Simulation summary

formula & space group & system & functional & remark & ordinary R$_H$ at 295 K (H ∥ a, low-field limit, negative if electron-like) [×10⁻¹⁰ m³/C] & weak-field ordinary Hall coefficient at 295 K with the magnetic field along the b axis [×10⁻¹⁰ m³/C] & low-field ordinary Hall coefficient R$_H$ at 295 K for B ∥ c [×10⁻¹⁰ m³/C] & 295 K ordinary Hall coeff. (low field, avg. over directions, − for electrons, + for holes) [×10⁻¹⁰ m³/C] \\
\hline
CaCuSn & Imm2 & relaxed using the r2SCAN functional, a the shortest axis and b the longest & r²SCAN + Boltzmann transport with a constant mean free path & this method missed its lab check; so anisotropic that a polycrystal's value can lie far from the mean & 3.44 & 5.97 & 3.64 & 4.35 \\